Computed values

FeNi5 (P-62m) by DFT-LDA -> calculated bandgap 0.00 eV
TaPt (P4/mmm) by EAM (force field) (remark: doubtful: it relaxed to a cell whose proportions differ from the given one's by over 8%) -> C11 350.9 GPa, C12 91.99 GPa, C13 151.4 GPa, C33 243.7 GPa, C44 40.60 GPa
HfNb2Mo (Immm) by HSE12s -> calculated bandgap 0.00 eV
Zr₂N₂Te (P6₃/mmc), +2% equibiaxial strain in (0001) by MS-PBEl -> atomic volume 17.2 A^3/atom